First-principles data

r2SCAN+rVV10 run on hexagonal MoSe₂(0001) covered by rhombohedral CsICl₂(0001) finished: interface separation energy = 0.171 J/m^2, shortest interatomic distance across the interface = 3.27 angstrom, interface dipole = 0.126 eV
r2SCAN+rVV10 run on Pb(111) on SiO₂(110) (rutile type) finished: interlayer distance at the interface = 2.66 angstrom